EtOH adsorbed on α-cristobalite SiO2(101) with 4.9 F per nm², undissociated, 0.61 molecules/nm² by CCSD(T)-corrected RPA+rSE//r2SCAN+rVV10 (remark: not checked against measurements) -> adsorption energy (negative if bound) -0.42 eV
adsorbed S on the (2×1)-reconstructed Si(100) surface with each dimer atom capped by one Cl, coverage of 0.85 nm⁻² by HSE06-D3//r2SCAN+rVV10 (remark: not checked against measurements; a bond of the surface opens) -> adsorption energy (negative if bound) -4.23 eV
WOCl₄ adsorbate on a bare α-Al₂O₃(0001) slab, undissociated, 0.73 molecules/nm² by r2SCAN+rVV10 (remark: not checked against measurements; partly dissociated, with a bond stretched by over 18%; at best metastable, as a reacted form is lower in r2SCAN+rVV10; a bond of the surface opens) -> adsorption energy (negative if bound) -2.98 eV
SiCl4 adsorbed on fluorinated monoclinic HfO2(001), with 7.6 bridging F per nm², coverage 0.95 per nm², intact by rev-vdW-DF2//r2SCAN+rVV10 (remark: not checked against measurements; one of several forms of this termination; the surface is metastable, as it has a lower form; at best metastable, as a reacted form is lower in r2SCAN+rVV10) -> adsorption energy (negative if bound) -0.43 eV